DFT results

- diamond cubic silicon, Sb–C complex (Sb<sub>Si</sub>–C<sub>i</sub>), charge 0, spin 1/2, about Cs symmetry, nucleus: Si with 1 C at 1.80 Å and 3 Si at 2.33 to 2.41 Å, 3.08 Å from the atom with the most spin: r2SCAN on HSE06 geometries (remark: the isotropic part lacks core polarization) A<sub>iso</sub>(²⁹Si) -59.2 MHz, anisotropic ²⁹Si hyperfine constant b (A∥ = a + 2b) -1.44 MHz